Calculated properties

Task: estimate the PBEsol ΔSCF on r2SCAN+rVV10 geometries result for a surface C atom (bonded to 3 H, and to N of the adsorbate; 2.3 Å above the adsorbate-free surface's top heavy atom) beside reacted Sn(NMe2)4 (split into C7H21N3Sn (with CH3 from the slab, with no bond to the surface) and C2H6N (on Si)) on α-cristobalite SiO2(101) with 4.9 Si-CH3 per nm² (coverage 0.61 per nm²) (remark: its lab check passed, but had no case like this; other products may be lower).
Answer: C 1s BE (vs. E_vac of the adsorbate-free surface, one-point calibration to experiment) 290.88 eV